| Crystal | System | Theory | Remark | Result |
|---|---|---|---|---|
| gaseous HfCl4(thf) | name: tetrachloro(tetrahydrofuran)hafnium | B2GP-PLYP-D3(BJ)//ωB97X-D3(BJ) | not checked against measurements | vertical ionization energy 10.78 eV; AIE 9.61 eV; vertical electron affinity 0.02 eV; electron affinity E(optimized neutral) − E(optimized anion) 0.49 eV; anion VDE 1.30 eV |
| gaseous RuF(NH2) | name: amidofluororuthenium | PBE0-D3(BJ)//ωB97X-D3(BJ) | not checked against measurements | vertical ionization energy 8.81 eV; AIE 8.62 eV; vertical electron affinity 1.34 eV; electron affinity E(optimized neutral) − E(optimized anion) 1.41 eV; anion VDE 1.55 eV |
| gaseous RuH(CO)2 | name: dicarbonylhydridoruthenium | r2SCAN-D4//ωB97X-D3(BJ) | not checked against measurements | vertical ionization energy 8.38 eV; AIE 7.46 eV; vertical electron affinity 1.26 eV; electron affinity E(optimized neutral) − E(optimized anion) 1.84 eV; anion VDE 2.16 eV |
| gaseous PGMEA | name: 1-methoxy-2-propyl acetate | PBE0-D3(BJ)//ωB97X-D3(BJ) | - | vertical ionization energy 9.44 eV |
| gaseous Se(OH)(OEt) | name: ethoxo(hydroxo)selenium | PBE0-D3(BJ)//ωB97X-D3(BJ) | not checked against measurements | vertical ionization energy 8.69 eV; AIE 8.23 eV; electron affinity E(optimized neutral) − E(optimized anion) 0.80 eV; anion VDE 2.62 eV |
| gaseous RhF(CO)2 | name: dicarbonylfluororhodium | PBE0-D3(BJ)//ωB97X-D3(BJ) | not checked against measurements | vertical ionization energy 9.63 eV; AIE 9.44 eV; vertical electron affinity 1.51 eV; electron affinity E(optimized neutral) − E(optimized anion) 1.98 eV; anion VDE 2.55 eV |
| gaseous Ge(OEt)4 | name: tetraethoxygermane | B2GP-PLYP-D3(BJ)//ωB97X-D3(BJ) | not checked against measurements | vertical ionization energy 9.88 eV; AIE 9.22 eV |
| gaseous SO2(OH) | name: hydroxodioxosulfur | CCSD(T)//ωB97X-D3(BJ) | not checked against measurements | vertical ionization energy 10.73 eV; AIE 9.51 eV; vertical electron affinity 2.39 eV; electron affinity E(optimized neutral) − E(optimized anion) 3.29 eV; anion VDE 3.92 eV |
| gaseous FeCl2 | name: iron dichloride | PBE0-D3(BJ)//ωB97X-D3(BJ) | not checked against measurements | vertical ionization energy 10.18 eV; AIE 10.06 eV; vertical electron affinity 1.89 eV; electron affinity E(optimized neutral) − E(optimized anion) 1.91 eV; anion VDE 1.97 eV |
| gaseous In(NH3) | name: ammineindium | B2GP-PLYP-D3(BJ)//ωB97X-D3(BJ) | not checked against measurements | vertical ionization energy 4.85 eV; AIE 4.87 eV; AEA (anion consists of loosely bound fragments) 0.10 eV; E(neutral) − E(anion) at the optimised anion geometry (weakly bound fragments) 0.38 eV |
| gaseous WOCl4(PMe3) | name: tetrachlorooxo(trimethylphosphine)tungsten | ωB97M-V//ωB97X-D3(BJ) | not checked against measurements | vertical ionization energy 9.67 eV; adiabatic ionisation energy (cation relaxes to weakly associated fragments) 8.44 eV; vertical electron affinity 3.04 eV; electron affinity E(optimized neutral) − E(optimized anion) 3.46 eV; anion VDE 3.76 eV |
| gaseous WO2H2 | name: dihydridodioxotungsten | B2GP-PLYP-D3(BJ)//ωB97X-D3(BJ) | not checked against measurements; spin-contaminated | vertical ionization energy 12.24 eV |
| gaseous Al(iPr)Cl | name: chloro(isopropyl)aluminium | PBE0-D3(BJ)//ωB97X-D3(BJ) | not checked against measurements | vertical ionization energy 7.54 eV; vertical electron affinity 1.07 eV; electron affinity E(optimized neutral) − E(optimized anion) 1.45 eV; anion VDE 1.74 eV |
| gaseous RuH(CO) | name: carbonylhydridoruthenium | r2SCAN-D4//ωB97X-D3(BJ) | not checked against measurements | vertical ionization energy 8.22 eV; AIE 8.16 eV; vertical electron affinity 0.92 eV |
| gaseous SiHFI | name: fluoroiodosilyl radical | r2SCAN-D4//ωB97X-D3(BJ) | not checked against measurements | vertical ionization energy 8.78 eV; vertical electron affinity 1.33 eV; electron affinity E(optimized neutral) − E(optimized anion) 2.18 eV; anion VDE 2.73 eV |
| gaseous TiEt | name: ethyltitanium | B2GP-PLYP-D3(BJ)//ωB97X-D3(BJ) | not checked against measurements | vertical ionization energy 6.22 eV; adiabatic ionization energy (AIE) including structural rearrangement of the cation 5.94 eV; vertical electron affinity 0.64 eV; electron affinity E(optimized neutral) − E(optimized anion) 0.69 eV; anion VDE 0.70 eV |
| gaseous Ge(SiH3)2 | name: bis(silyl)germanium | B2GP-PLYP-D3(BJ)//ωB97X-D3(BJ) | - | vertical ionization energy 8.53 eV |
| gaseous OsCp2 | name: bis(cyclopentadienyl)osmium | PBE0-D3(BJ)//ωB97X-D3(BJ) | - | vertical ionization energy 6.96 eV |
| gaseous CH2NH2 | name: aminomethyl radical | r2SCAN-D4//ωB97X-D3(BJ) | not checked against measurements | vertical ionization energy 7.19 eV |
| gaseous SiH3(OiPr) | name: isopropoxysilane | CCSD(T)//ωB97X-D3(BJ) | not checked against measurements | vertical ionization energy 10.44 eV; AIE 9.87 eV |
| gaseous TaCl4(OCH2CF3) | name: tetrachloro(2,2,2-trifluoroethoxo)tantalum | PBE0-D3(BJ)//ωB97X-D3(BJ) | not checked against measurements | vertical ionization energy 10.73 eV; adiabatic ionization energy (AIE) including structural rearrangement of the cation 9.82 eV; vertical electron affinity 1.60 eV; electron affinity E(optimized neutral) − E(optimized anion) 2.31 eV; anion VDE 2.68 eV |
| gaseous Ni(CO)2 | name: dicarbonylnickel | PBE0-D3(BJ)//ωB97X-D3(BJ) | not checked against measurements; the double hybrid and the other functionals disagree | vertical ionization energy 7.87 eV; vertical electron affinity 0.47 eV; electron affinity E(optimized neutral) − E(optimized anion) 0.67 eV; anion VDE 0.83 eV |
| gaseous SnMe3(OiPr) | name: isopropoxotrimethyltin | ωB97M-V//ωB97X-D3(BJ) | not checked against measurements | vertical ionization energy 8.95 eV; AIE 8.39 eV |
| gaseous HfCl | name: hafnium monochloride | r2SCAN-D4//ωB97X-D3(BJ) | not checked against measurements; includes a large, rough spin-orbit shift | vertical ionization energy 6.94 eV; AIE 6.83 eV; electron affinity E(optimized neutral) − E(optimized anion) 0.60 eV; anion VDE 0.74 eV |